formula; space group; case; theory; remark; result
BN; F-43m; Ga on B's site at the perfect screw dislocation, Burgers vector 1/2⟨110⟩, line along ⟨110⟩, lowest core structure found, one defect per 10.2 Å of line; DFT-r2SCAN; this method missed its lab check in Si; "binding energy to the dislocation (positive = attractive) at a Fermi level 1.66 eV above the VBM 1.06 eV; binding energy to the dislocation (positive = attractive) at a Fermi level 3.68 eV above the VBM 1.06 eV"
monoclinic HfO₂; -; nearest-neighbor S_O–W_Hf pair, charge +1, spin 1/2, on the O site with 4 Hf at a mean 2.20 Å, about C1 symmetry, nucleus: S with 1 W at 2.27 Å and 3 Hf at 2.44 to 2.50 Å, part of the defect, 2.27 Å from the atom with the most spin; r2SCAN on HSE06 geometries; the isotropic part lacks core polarization; "isotropic component of the sulfur-33 hyperfine interaction -6.30 MHz; ³³S anisotropic hf interaction constant b (A_parallel = a_iso + 2b) 2.77 MHz"
zinc and germanium co-doped zinc blende GaN, 25 at.% Zn and 25 at.% Ge on the cation sublattice; -; stress-free, one quasi-random Ga24Zn12Ge12N48 cell; DFT-PBEsol; not checked against measurements; relative energy with respect to the wurtzite phase -1.0 meV per formula unit
interstitial tin impurity in amorphous hydrogenated silicon-rich nitride (SiN:H, 13% H); -; mean over cells' lowest sites; PBEsol on r2SCAN geometries; "not checked against measurements; the glass is a bond-switching model"; (+2/0) defect level above the top of the valence band 0.43 eV
AlAs; F4̄3m, no. 216; in shear on (001) along [100], other stresses relaxed; RPBE; -; "τ_true(γ = 1.4%) 0.71 GPa; τ_true(γ = 3.5%) 1.77 GPa; τ_true(γ = 7%) 3.53 GPa; τ_true(γ = 10.5%) 5.25 GPa; τ_true(γ = 14%) 6.93 GPa; τ_true(γ = 17.5%) 8.53 GPa"
bare C54-TiSi2(001); -; reacted SF4 (split into S (on Si and Ti), 3 × F (on Ti) and F (on Si and Ti)), coverage 0.64 per nm²; r2SCAN on r2SCAN+rVV10 geometries; "the thin slab distorts; the surface is metastable, as it has a lower form; other products may be lower"; work function after adsorption 4.75 eV
amorphous oxide of In and Ga in the atomic ratio 1:2; -; "O atom (bonded to 1 In and 2 Ga; 3.24 Å from the defect) at an O vacancy (charge 0; the missing O was bonded to 1 In and 2 Ga; nearest metals In at 1.7 Å, Ga at 1.8 Å, Ga at 2.8 Å, Ga at 3.1 Å and In at 3.3 Å)"; LAK on r2SCAN geometries; "such values missed their lab check; a learned potential made the glass; includes a lasting rearrangement of the glass"; ¹⁷O C_Q 4.85 MHz
amorphous In-Ga oxide (In:Ga = 1:1); -; "Ga atom (bonded to 5 O; 2.66 Å from the defect) at an O vacancy with one H 3.0 Å away (charge +1; as H on metal; the missing O was bonded to 2 In and 2 Ga; the metals nearest to the vacant site are In at 2.2 Å, Ga at 2.4 Å, Ga at 2.4 Å, In at 2.8 Å and Ga at 3.4 Å)"; DFT-r2SCAN; "such values missed their lab check; a learned potential made the glass; the sign means little, as η is near 1"; "⁷¹Ga QCC (C_Q) 13.5 MHz; EFG asymmetry parameter η 0.90"
oxygen vacancy in amorphous In–Zn–O (In:Zn = 1:2); -; mean over 9 sites with 1 In + 3 Zn around the O site; DFT-HSE06; "a learned potential made the glass; not checked against measurements"; smallest single-jump barrier for the vacancy to move, charge +2 0.64 eV
CuAl₂; I4/mcm, no. 140; Zn randomly substituted for Al, 24.8 per 100 lattice sites, or 37% of the Al sites; DFT-PBEsol; -; "typical Zn–Zn NN distance 2.75 angstrom; typical nearest-neighbor distance from Zn to Cu 2.55 angstrom; typical nearest-neighbor distance from Zn to Al 2.69 angstrom; typical Cu–Cu NN distance 2.35 angstrom; typical nearest-neighbor distance from Cu to Al 2.53 angstrom; typical Al–Al NN distance 2.72 angstrom"
regular O atom (as a self-trapping site) near the interface of amorphous HfO2 on amorphous In3GaZn2O8; -; 4.3 Å into the amorphous In3GaZn2O8 from interface 2, at a site bonded to 3 In, Fermi level at the VBM of amorphous In3GaZn2O8; DFT-HSE06; "one site in one model; not checked against measurements"; E_f(0) vs. as-built neutral site 0.00 eV
SiH₃N(CH₃)₂* → SiH₂N(CH₃)₂* + H* step on Si-terminated NiSi₂(111) at a PF₃ precoverage of 1.7 nm⁻²; -; 1.15 nm² cell; harmonic transition-state theory on rev-vdW-DF2; "this method missed its lab check on clean surfaces' barriers; an adsorbed state may be short-lived; the barrier may be too high, as the path starts above the reactants' lowest state; the saddle has no imaginary mode on a rigid slab; may be too fast, as any rise to the separated fragments isn't counted"; "200 °C forward rate constant, log10(k/s⁻¹) 6.8; 300 °C forward rate constant, log10(k/s⁻¹) 7.7; 400 °C forward rate constant, log10(k/s⁻¹) 8.3"
decomposition of adsorbed Al(CH₃CH(CH₂)CH₃)2(Me-amd) to adsorbed Al(CH₃CH(CH₂)CH₃)2 and adsorbed Me-amd on the Al/Ru-terminated (110) surface of RuAl; -; Me-amd: N,N'-dimethylacetamidinate; r2SCAN+rVV10//rev-vdW-DF2; "the same calculation in rev-vdW-DF2 missed its lab check; the slab's lower magnetic state isn't used"; "activation barrier relative to the adsorbed reactant 0.63 eV; transition-state level on the energy profile, with the gas-phase reactant as zero -2.48 eV"
amorphous Ga-Zn oxide (Ga:Zn = 1:5); -; "Zn atom (bonded to 4 O; 2.47 Å from the defect) at an O vacancy with one H 2.5 Å away (charge -1; as H on metal; the missing O was bonded to 1 Ga and 3 Zn; the metals nearest to the vacant site are Ga at 1.6 Å, Zn at 1.6 Å, Zn at 1.7 Å, Zn at 2.5 Å and Ga at 3.2 Å)"; DFT-r2SCAN; "not checked against measurements; a learned potential made the glass; metals trap two of the electrons, and in HSE06 such forms are almost never as stable as charge +1; without the cell's charged background, about 0.2 eV higher per unit of positive charge; with the core hole its sign may differ"; "initial-state ΔBE(Zn 1s) vs. the Zn mean in the defect-free film 0.33 eV; initial-state contribution to the Zn 1s binding energy shift, referenced to the same atom with no defect present 0.07 eV"
wurtzite GaN; P63mc; P on N's site next to Sc on Ga's site, net spin 1 μB at charge +1 and 0 μB at charge 0; HISS; "the pair isn't bound at some charges; such values missed their lab check"; "vertical luminescence energy for conduction-band electron capture, initial defect charge +1 2.83 eV; vertical absorption energy for exciting a valence band electron to the defect at charge +1 1.23 eV"
gas-phase conversion of IrCl₃ to Ir(NH₂NH)Cl₂ via protonolysis by N₂H₄ with release of HCl; -; -; ωB97X-D3(BJ); -; "transition-state entropy at 298 K and 1 bar relative to the separated reactants, triplet path, step 1 of 2 -182.6 J/(mol K); zero-point part of the transition-state enthalpy, triplet route, step 1 of 2, relative to infinitely separated reactants 4.0 kJ mol⁻¹"
amorphous phase of In-Ga-Zn-O with 1:3:6 cation stoichiometry; -; "O atom (bonded to 1 In and 2 Ga; 2.80 Å from the defect) at interstitial H (charge -1; as a hydroxyl; nearest metals Zn at 2.4 Å, Zn at 2.4 Å, Ga at 2.6 Å, In at 2.7 Å and Ga at 3.0 Å)"; HSE06 on r2SCAN geometries; "such values missed their lab check; a learned potential made the glass; metals trap two of the electrons, and in HSE06 such forms are almost never as stable as charge +1; includes a lasting rearrangement of the glass"; ¹⁷O C_Q 5.38 MHz
5-atom Sn nucleus on an Ag(111) substrate; -; unreacted with the surface; DFT-PBEsol; the same calculation in r2SCAN+rVV10 missed its lab check; heaped or upright minus flat-lying energy difference 0.78 eV
sliding vdW heterobilayer (top layer PtS₂, bottom layer HfS₂, 0° twist, initial stacking AbC AbC, final stacking AbC BcA); -; sites lettered from the bottom, anions in capitals, strained to a common lattice; rev-vdW-DF2; not checked against measurements; peak interlayer shear stress (AbC AbC start) 660 MPa
clean (100) facet of MgO; -; ordered monolayer of the sulfonic acid C8H18O3S (R-SO3H → RSO3* + H*, R = octyl, H* on a surface anion), 3.25 molecules per nm², 2 per cell; BEEF-vdW on rev-vdW-DF2 geometries; "this kind of calculation missed its lab check; such changes were mostly too negative"; work function shift relative to the uncoated surface, from the vacuum potential step in the absence of band bending 0.98 eV
MgZnSe₂; P4̄m2, no. 115; point defect P_Zn, an ordered alloy, with the pure elements as reservoirs; rev-vdW-DF2 with HSE06 band edges; not checked against measurements; "defect formation energy at mid-gap 2.97 eV; defect charge state q (EF at midgap) 1 e"
hydroxylated wurtzite ZnO(0001), with 5.6 bridging OH per nm²; -; "surface O atom (bonded to H and Zn, and to Zn of the adsorbate; donating an H bond to O; 0.6 Å above the adsorbate-free surface's top heavy atom; one of 2 alike) beside reacted ZnEt2 (split into C2H5Zn (on O) and C2H5 (on Zn)), coverage 0.92 per nm²"; r2SCAN on r2SCAN+rVV10 geometries; "the slab has an unscreened polarization field; other products may be lower"; "Bader effective charge of oxygen in the ground state -1.31 e; Bader charge on O in the core-hole state, including the charge of the hole -0.83 e; spread of the O 1s initial-state shifts across like atoms (highest minus lowest) 0.12 eV"
interstitial hydrogen in amorphous InGaZnO₄; -; 168-atom sample no. 7; HSE06 (relaxed in HSE06) + transition-state theory with r2SCAN prefactors; "a learned potential made the glass; the activation energy is too high, to judge by measurements"; "log10 diffusion coefficient (cm²/s) of the defect with charge +1 at T = 100 °C -15.6; log10 diffusion coefficient (cm²/s) of the defect with charge +1 at T = 200 °C -12.7; log10 diffusion coefficient (cm²/s) of the defect with charge +1 at T = 300 °C -10.8; log10 diffusion coefficient (cm²/s) of the defect with charge +1 at T = 400 °C -9.4"
Mo(110) with no preadsorbed species; -; band of the antisymmetric deformation of CH3 bonded to Si (2 modes per cell) at the reacting site after the step SiHMe3 → SiMe3* + H*, 1.1 nm² cell; rev-vdW-DF2; "not checked against measurements; the product may have lower forms"; integrated IR absorption intensity per cell, polarised along the surface normal 0.5 km/mol
4H-SiC; -; nearest-neighbor Mg_Si–O_C pair, 4H polytype, charge -1, spin 1/2, on the hexagonal site of C and the quasi-cubic site of Si, about Cs symmetry, nucleus: Si with 4 C at 1.88 to 1.90 Å, 2.72 Å from the atom with the most spin, mean of 2 alike; DFT-HSE06; -; "integrated spin magnetization in the atom's Voronoi volume 0.056 electrons; s-projected spin magnetization within the atom's PAW sphere 0.004 electrons; Np↑ − Np↓ in the atom's PAW sphere 0.002 electrons; atomic d spin population ρd (PAW sphere) 0.013 electrons"
amorphous oxide of In and Zn in the atomic ratio 2:1; -; "O atom (bonded to 1 In and 3 Zn; 3.13 Å from the defect) at an O vacancy (charge 0; the missing O was bonded to 1 In and 3 Zn; nearest metals Zn at 1.9 Å, In at 2.2 Å, Zn at 2.3 Å, Zn at 2.3 Å and In at 3.3 Å)"; LAK on r2SCAN geometries; "such values missed their lab check; a learned potential made the glass; includes a lasting rearrangement of the glass"; ¹⁷O C_Q 2.71 MHz
[Ag(C₂H₄NO₂)₂]- (solvent: water); -; "distorted T-shaped, singlet, ligand bound by 2 amine N and 1 carboxyl O; ligand, in any protonation state: glycinate"; B3LYP-D4/C-PCM with no outer waters; -; highest normal-mode frequency (harmonic) 3549 cm^-1
amorphous In-Ga-Zn oxide (In:Ga:Zn = 5:1:3); -; "In atom (neighbours O at 2.07, 2.12, 2.15 and 2.23 Å; nearest metal Ga at 2.98 Å; 2.04 Å from the defect) with the most spin in its sphere at an O vacancy with one H 2.3 Å away (charge 0; as H on metal; the missing O was bonded to 3 In and 1 Zn; the metals nearest to the vacant site are In at 1.9 Å, In at 2.0 Å, In at 2.7 Å, Zn at 2.7 Å and In at 3.4 Å)"; LAK on r2SCAN geometries; "not checked against measurements; a learned potential made the glass; the structure isn't a minimum in HSE06; the isotropic part lacks core polarization; this form is never the stable one in HSE06"; "isotropic hyperfine interaction with the indium-115 nucleus 1508 MHz; ¹¹⁵In hyperfine coupling tensor principal component (smallest in magnitude) 1437 MHz; middle eigenvalue of the In-115 hyperfine matrix (ordered by magnitude) 1439 MHz; ¹¹⁵In HFCC (largest-magnitude principal component) 1647 MHz"
NH₂/H-terminated AlN(101̄0) (NH₂ on every top Al, H on every top N) with 4.3 NH₂ nm⁻² exchanged for Br; -; reaction NH2(surface) + HBr(g) → Br(surface) + NH3(g), 0.93 nm² cell; RPBE//r2SCAN+rVV10; not checked against measurements; "mean reaction energy between zero coverage and this coverage -0.78 eV; incremental reaction energy, averaged from 2.2 per nm² up to this coverage -0.72 eV"
SiCl₄_ad on the CoSi(100) facet terminated by both Co and Si and already bearing Cl adatoms at an areal density of 6.8 nm⁻²; -; 1.17 nm² cell; optB88-vdW//rev-vdW-DF2; "the same calculation in rev-vdW-DF2 missed its lab check on clean surfaces; it binds differently on the clean surface"; ΔΔE_ads vs. clean surface (positive = weaker binding) 0.20 eV
a free-standing (001) film of 6 cation layers cut from polar orthorhombic (Pca21) Hf0.5Zr0.5O2; -; polar axis c, Hf and Zr in alternate planes, with 2 × (O added as a peroxide) on each face per 26 Å² cell, faces named by its polarization as cut; LDA on r2SCAN+rVV10 geometries; "not checked against measurements; the film left that phase as it relaxed, and what it became depends on the search; rough, as the bare film leaves this phase"; peroxide formation energy per added O, referenced to the clean slab and O₂ (negative = exothermic) -0.100 eV
amorphous phase of In-Ga-Zn-O with 1:3:2 cation stoichiometry; -; O atom (of those within 4 Å) whose 1s level changes most at an O vacancy (charge 0); HSE06 on r2SCAN geometries; "such values missed their lab check; a learned potential made the glass; some sites include a lasting rearrangement of the glass"; "site-averaged magnitude of C_Q for ¹⁷O (32 sites) 4.36 MHz; ¹⁷O NMR quadrupolar coupling magnitude abs(C_Q), lowest of 32 sites 1.67 MHz; upper end of the range of ¹⁷O C_Q magnitudes across 32 sites 6.33 MHz; site-to-site variation in the absolute ¹⁷O quadrupole coupling constant C_Q (1σ, 32 sites) 1.35 MHz; absolute value of C_Q(¹⁷O), averaged over the 10 sites with 2 Ga + 1 Zn coordination 5.13 MHz; absolute value of C_Q(¹⁷O), averaged over the 5 sites with 1 Ga + 3 Zn coordination 3.42 MHz"